1. CaAu (Pm3̄m): r²SCAN formation energy from the elements -0.82 eV/atom
2. (101̄0)-oriented Sc₃Si₅ surface (P6̄2m): r²SCAN work function φ 4.39 eV
3. LiHgGaTe3 (C2221): r2SCAN+rVV10 volume 31.1 Å^3/atom
4. La8LuSc5Al2O24 (P-1): r²SCAN (remark: without LO-TO splitting) highest optical phonon frequency at Γ 702 1/cm